tetragonal Rb2KHg2Cl7 (rubidium potassium mercury chloride) in I4/mmm by r2SCAN+rVV10 -> average Rb Bader charge 0.88 e, average K Bader charge 0.91 e, average Hg Bader charge 0.94 e, average Cl Bader charge -0.65 e
anti-ThCr2Si2-type Er2BiO2 in I4/mmm by r2SCAN -> ΔHf -3.00 eV atom⁻¹